Compound	Space group	Method	Incompressibility [GPa]
TiHfW$_2$N$_4$	Pmm2, no. 25	MACE-MPA-0 (machine-learned potential)	325
La$_2$Ru$_2$SiGe	Imma, no. 74	PET-OMAD-S (machine-learned potential)	82
MgCdSi$_2$Sb$_3$As	P1, no. 1	DFT-PBEsol	52
K$_2$Au$_2$Se$_3$S	Amm2, no. 38	SevenNet-0 (machine-learned potential)	15
Ga2AlAs3	P-3m1	GFN1-xTB (tight binding)	73
LiBaSb	P-6m2	PET-MAD-S 1.6 (machine-learned potential)	30
HgCd$_3$S$_2$Te$_2$	P3m1, no. 156	MACE-MPA-0 (machine-learned potential)	39
Pt$_2$PdGa	P4/mmm, no. 123	DFT-HSE06	205
Au$_2$Ga	P6$_3$/mmc, no. 194	PET-OMat-S (machine-learned potential)	81
ZnAlAsS	R3m	PET-OMAD-S (machine-learned potential)	70
PtPdCo$_4$	F$\bar{4}$3m, no. 216	DFT-PBEsol	230
CsYIn$_2$BrCl$_5$	P1, no. 1	DFT-HSE06	7
InGa$_2$Sb$_3$	Imm2, no. 44	PET-OMAD-S (machine-learned potential)	45
CsNa$_2$SbSe$_4$	I$\bar{4}$2m, no. 121	PET-OMat-S (machine-learned potential)	16
Sc3PdAl3Si2	P-62m	DFT-PBEsol	115
Pt4GaSn	P4/mmm	MACE-MPA-0 (machine-learned potential)	150